{"compound": "(101) tetragonal MgY8S4 surface", "space_group": "No. 87", "system": "3.7 Å thick film", "method": "GGA-PBEsol", "mean NN distance [angstrom]": 2.686, "distance between the top and bottom atomic planes of the slab [angstrom]": 2.822, "shortest interatomic contact [angstrom]": 2.624}
{"compound": "(110) cubic ScHfRuCo surface", "space_group": "No. 216", "system": "4.4 Å thick film", "method": "r²SCAN", "mean NN distance [angstrom]": 2.546, "distance between the top and bottom atomic planes of the slab [angstrom]": 2.509, "shortest interatomic contact [angstrom]": 2.513}
{"compound": "(11-20) rhombohedral BaSrPBr surface", "space_group": "No. 160", "system": "9.0 Å thick film", "method": "HSE06", "mean NN distance [angstrom]": 3.003, "distance between the top and bottom atomic planes of the slab [angstrom]": 6.838, "shortest interatomic contact [angstrom]": 2.914}
{"compound": "(100) tetragonal PdNiP surface", "space_group": "No. 129", "system": "7.1 Å thick film", "method": "r²SCAN", "mean NN distance [angstrom]": 2.260, "distance between the top and bottom atomic planes of the slab [angstrom]": 5.555, "shortest interatomic contact [angstrom]": 2.186}
{"compound": "(100) tetragonal LaAuAgGe2 surface", "space_group": "No. 119", "system": "4.4 Å thick film", "method": "r²SCAN", "mean NN distance [angstrom]": 2.707, "distance between the top and bottom atomic planes of the slab [angstrom]": 3.061, "shortest interatomic contact [angstrom]": 2.572}
{"compound": "(110) cubic Ba2ZnSn surface", "space_group": "No. 225", "system": "5.8 Å thick film", "method": "GGA-PBEsol", "mean NN distance [angstrom]": 3.378, "distance between the top and bottom atomic planes of the slab [angstrom]": 3.262, "shortest interatomic contact [angstrom]": 3.356}
{"compound": "(10-10) hexagonal Cd3S2Te surface", "space_group": "No. 186", "system": "7.4 Å thick film", "method": "HSE06", "mean NN distance [angstrom]": 2.537, "distance between the top and bottom atomic planes of the slab [angstrom]": 5.733, "shortest interatomic contact [angstrom]": 2.416}
{"compound": "(110) tetragonal ordered Ta0.25Nb0.75Ru surface", "space_group": "No. 123", "system": "10.7 Å thick film", "method": "r²SCAN", "mean NN distance [angstrom]": 2.642, "distance between the top and bottom atomic planes of the slab [angstrom]": 8.991, "shortest interatomic contact [angstrom]": 2.536}